With hybrid DFT (HSE06), we obtain for Pt replacing Ga (PtGa) in alpha-gallium mononitride (charge +2, spin 1/2, about Cs symmetry, nucleus: Ga with 4 N at 1.92 to 2.01 Å, 3.21 Å from the atom with the most spin, mean of 4 alike) (remark: the isotropic part lacks core polarization) a principal value of A(⁶⁹Ga) closest to zero of -16.2 MHz, a ⁶⁹Ga A-tensor eigenvalue of intermediate magnitude of -17.3 MHz and a largest-magnitude principal value of the ⁶⁹Ga hyperfine tensor of -19.1 MHz.